According to hybrid DFT (HSE06), the copper scandium aluminum chloride Cu2ScAlCl8 in C2 (remark: doubtful: it includes the strain energy of another functional's geometry) has a mixing energy relative to CuScCl4 and CuAlCl4 in the I-4 structure of 1.242 meV per atom.